1. SnZnAsP (I212121): evGW0 from r²SCAN Eg^dir (evGW₀) 1.21 eV
2. CuRbO2 (Cmcm): evGW0 from r²SCAN Eg^dir (evGW₀) 4.29 eV
3. BeLiBO3 (P-1): evGW0 from r²SCAN Eg^dir (evGW₀) 10.43 eV
4. SrGa4O7 (C2/c): evGW0 from r²SCAN Eg^dir (evGW₀) 5.54 eV